Relaxed structures from a DFT study of the gas-phase silylation IrCl3 + SiH2Cl2 → Ir(SiHCl2)Cl2 + HCl

They can include metastable forms and fragments. Learned potentials proposed many of the starting structures.

A free molecule (4 Cl, 1 H, 1 Ir and 1 Si atoms, triplet), relaxed in ωB97X-D3(BJ):
7
pbc="F F F"
Ir -0.719 1.356 0.132
Cl -0.18 1.894 -1.919
Cl -1.413 1.114 2.194
Cl -0.515 -1.804 -1.435
Si 0.326 -0.701 0.053
H 0.2 -1.441 1.316
Cl 2.301 -0.416 -0.341

A free molecule (4 Cl, 1 H, 1 Ir and 1 Si atoms, singlet), relaxed in ωB97X-D3(BJ):
7
pbc="F F F"
Ir -1.065 1.088 0.235
Cl -1.474 1.519 -1.866
Cl -0.86 0.867 2.396
Cl -0.089 -2.285 0.578
Si 0.503 -0.515 -0.237
H 0.698 -0.717 -1.68
Cl 2.286 0.044 0.574

The products' complex (5 Cl, 2 H, 1 Ir and 1 Si atoms, triplet), relaxed in ωB97X-D3(BJ):
9
pbc="F F F"
Ir -0.589 -0.933 0.834
Cl 0.777 0.737 2.364
Cl -2.667 -0.136 1.075
Cl 1.06 -2.394 0.447
Cl 1.666 1.04 -0.997
Si -0.241 0.221 -1.073
H -1.143 1.365 -1.28
H 1.489 1.083 1.336
Cl -0.351 -0.984 -2.707
